Simulation summary

Formula	Symmetry	System	Method	Lowest zone-center optical phonon frequency (negative if imaginary) [1/cm]
Ge2Si5C5	Cm, #8	-	SevenNet-0 (machine-learned potential)	-57.52
MoWCO	P3m1, #156	-	PBE	87.95
ZrNbSi2	Pmmm, #47	at 10 gigapascals	PBEsol	72.40
CuPt-ordered InP0.5As0.5	R3m, #160	-	GFN1-xTB (tight binding)	28.89
InGa2As2Sb	Imm2	+2% biaxial strain in the (001) plane	PBEsol	46.51
Al2PSb	P3m1	-	PBE	69.27
PbSc2B2S7	R32, #155	-	MACE-MPA-0 (machine-learned potential)	-38.73
ordered Cd0.5Zn0.5O	P3m1, #156	-	PBE+D3(BJ)	60.18
AlZr	P-6m2, #187	-	r2SCAN	156.7
InAlPAs	P3m1, #156	biaxially strained by -2.4% in the (0001) plane, cell otherwise fixed	PET-OMAD-S (machine-learned potential)	56.26
Nb2C	P-3m1, #164	biaxially strained by +1% in the (0001) plane, cell otherwise fixed	PBEsol	152.0
B2AsSb	P-4m2, #115	(001) biaxial strain, ε = +2%	PBE	156.1